First-principles data

AgPPd₅ in P4/mmm, No. 123 by r2SCAN → ρ_calc 10.42 g/cm^3, signed distance to the hull of all other phases (positive above) 6 meV atom⁻¹, E_coh per atom 4.15 eV/atom, N(EF) 0.38 per eV per atom
Se₄Sn₃Sr in Cmmm, No. 65, (221) face by r2SCAN → surface formation energy 0.24 J m-2
GaS₆Y₃ in Cmc2₁, No. 36 by r2SCAN → ρ_calc 3.83 g/cm^3, signed distance to the hull of all other phases (positive above) -8 meV atom⁻¹, E_coh per atom 5.31 eV/atom
copper vanadium selenide in P4̄3m, No. 215 by perturbation theory (r²SCAN) → high-frequency dielectric constant used as input to AMSET 8.0
CoZn₃ in I4/mmm, No. 139 by r2SCAN → mean atomic volume 12.7 Å³/atom
Mg₂Pd₃Sc₃ in P6₃/mcm, No. 193 by r2SCAN → ρ_calc 5.57 g/cm^3, signed distance to the hull of all other phases (positive above) -1 meV atom⁻¹, E_coh per atom 4.17 eV/atom, N(EF) 0.84 per eV per atom
Au₃Nb in P4/mmm, No. 123, (103) face by r²SCAN+rVV10 → work function Φ 4.79 eV
Cd2OSe in I-42d by r2SCAN → calculated Eg (direct) 0.29 eV
tetragonal WSi2 in I4/mmm by the Boltzmann equation for a metal (on r²SCAN's electron-phonon coupling, with PBEsol's spin-orbit correction) → 300 K mean free path of conduction electrons 48.3 nm, resistivity due to electron-phonon scattering at 300 K 11.38 μΩ·cm, ρ(300 K) for 8 nm × 8 nm wire (r2SCAN, SOC-corrected where applicable) 30.2 μΩ·cm, r2SCAN Drude scattering time τ of electrons at 300 K, including any SOC correction 61.4 fs, ratio of worst-direction to best-direction resistivity in r2SCAN, after any SOC correction 1.48, phonon-limited resistivity at 300 K along the most conductive direction (r2SCAN, with any spin-orbit correction) 8.92 μΩ·cm; vs observed: resistivity = 70 μΩ cm
As₄CdGa₄Se in R3m, No. 160 by r²SCAN+rVV10 → κph,a (300 K, r2SCAN BTE) 13.97 W/m·K, κL along b at 300 K (r2SCAN, phonon BTE) 13.97 W/m·K, κL along c at 300 K (r2SCAN-BTE) 5.10 W/m·K, phonon mean free path at 50% cumulative lattice thermal conductivity at 300 K (BTE, r2SCAN) 52.0 nm, κL (avg., isotopically pure, 300 K, r2SCAN-BTE) 11.22 W/m·K, τ_4ph⁻¹/τ_tot⁻¹ for heat-carrying modes (r2SCAN-BTE, T = 300 K) 14.6 %
SrTa8O14 in Pbam by r2SCAN → modulus of rigidity 119 GPa, E 298 GPa
La₂PSi in C2/m, No. 12 by r2SCAN → mean atomic volume 29.2 Å³/atom
AlMoSi in P3₂12, No. 153 by r2SCAN → ρ(300 K) for 8 nm × 8 nm wire from r2SCAN 37.4 μΩ·cm
chalcopyrite MgP₂Sn by strained cells' stresses (r²SCAN) → longitudinal modulus used as AMSET input 103 GPa
LiInP2O7 in P21 by HSE06, of the electrons alone, at long wavelengths → linear birefringence 0.014, n 1.582
LYBO in P2₁/c, No. 14 by r2SCAN → phonon mean free path at 50% cumulative lattice thermal conductivity at 300 K (BTE, r2SCAN) 21.9 nm, κL (avg., isotopically pure, 300 K, r2SCAN-BTE) 2.07 W/m·K, τ_4ph⁻¹/τ_tot⁻¹ for heat-carrying modes (r2SCAN-BTE, T = 300 K) 15.9 %
BaBiLuO₆Sr in Pc, No. 7, (001) face by r2SCAN → surface formation energy 1.09 J m-2
EuFMnSb in P4/nmm, No. 129 by r2SCAN → phonon mean free path at 50% cumulative lattice thermal conductivity at 300 K (BTE, r2SCAN) 17.3 nm, τ_4ph⁻¹/τ_tot⁻¹ for heat-carrying modes (r2SCAN-BTE, T = 300 K) 10.2 %
ordered InSe₀.₇₅S₀.₂₅ in R3m, No. 160 by HSE06 → calculated band-gap energy 1.28 eV
Nb2Mn3Al in P63/mmc by r²SCAN+rVV10, for the best-conducting or the mean polarisation (remark: above a zero of ε1 at 0.16 eV that is too damped to count) → lowest plasmon energy for the most conductive or the average polarisation 19.54 eV
Ru₂ScTa in Fm3̄m, No. 225, gap: HSE06, wavelength: 365, period: 100, width: 30, height: 200 by Meep, on r²SCAN → 365 nm extinction ratio as a wire-grid polarizer 62.1 dB, optical transmission through the wire-grid polarizer (WGP) at 365 nm 52 %
Cr₂O₅P in C2/c, No. 15 by Boltzmann equation in r²SCAN+U (remark: without scattering by spins) → κ_lat anisotropy ratio (max/min) at 300 K from BTE calculations using r2SCAN with a Hubbard U correction 1.86, κ_lat along the lowest-conductivity axis (T = 300 K, BTE, r²SCAN+U) 5.03 W/m·K, average lattice thermal conductivity at 300 K from the Boltzmann transport equation with r2SCAN+U 6.67 W/m·K, r2SCAN+U direction-averaged lattice thermal conductivity κL for 50 nm grains at 300 K 4.2 W/m·K
Cu₂HgS₃SiTe in Cm, No. 8 by r²SCAN's bands fitted to HSE06's (with spin-orbit coupling) → SOC-included HSE06 gap of the input bands 1.21 eV
In₃Pt₂Sc₃ in Cmcm, No. 63 by r2SCAN → mean atomic volume 20.9 Å³/atom
t-hafnium(IV) oxide by r2SCAN → ρ_calc 10.50 g/cm^3, signed distance to the hull of all other phases (positive above) 48 meV atom⁻¹, E_coh per atom 7.77 eV/atom; vs observed: HfO2 (monoclinic, P21/c): cohesive energy = 7.81 eV per atom (atomization enthalpy at 298 K, thermochemical cycle); HfO2 (phase not stated): density = 10.2 g/cm³
AgDyTe₂ in P4̄2₁m, No. 113 by r²SCAN, over all directions → average electron effective mass 0.49 m0
AuSi in Imma by r²SCAN+rVV10 → magnetic moment 0.00 μ_B/atom
Mg3Ni3MnO8 in R-3m by Meep, on r²SCAN+U with the gap of HSE06 → 248 nm extinction ratio as a wire-grid polarizer 10.6 dB, optical transmission through the wire-grid polarizer (WGP) at 248 nm 66 %
ordered SnTe₀.₅Se₀.₅ in Pm, No. 6 by r²SCAN+rVV10 → B0 34 GPa
LiLa2Ir4Ge3 in P-4m2 by r2SCAN → mean atomic volume 18.4 Å³/atom
MgTe₄Y₂ in Fd3̄m, No. 227 by r²SCAN, at 300 K with vibrations → mean atomic volume at T = 300 K (r²SCAN, lattice vibrations included) 35.52 Å³/atom
CoHo₃O₆ in R3̄, No. 148 by r2SCAN → mean atomic volume 12.8 Å³/atom